Computed values

| Crystal | Case | Functional | Remark | Log10 of the reaction probability per collision from the gas (300 °C, if the layer doesn't block it) |
|---|---|---|---|---|
| elementary step Ru(dmbd)(CO)3* → Ru(CH3C(CH2)C(CH2)CH2)(CO)3* + H* on NH-precovered Ru(10-15) (5.9 NH/nm²) | 1.69 nm² cell, dmbd: 2,3-dimethylbutadiene | harmonic transition-state theory on r2SCAN+rVV10//rev-vdW-DF2 | the same calculation in rev-vdW-DF2 missed its lab check on clean surfaces' barriers; the barrier may be far too high, as the path may not begin at the reactant's lowest pose; the layer rearranges into a higher form than its reference, and a lower one may exist; the search may have missed a lower arrangement of the layer; may be too fast, as any rise to the separated fragments isn't counted; further bonds break past the saddle | 0.0 |
| the reaction MoCl5* → MoCl4* + Cl* on Mo(321) precovered with 10.8 NH per nm² | 1.11 nm² cell | harmonic transition-state theory on rev-vdW-DF2 | this method missed its lab check on clean surfaces' barriers; the saddle has no imaginary mode on a rigid slab; the layer rearranges into a higher form than its reference, and a lower one may exist; may be too fast, as any rise to the separated fragments isn't counted | 0.0 |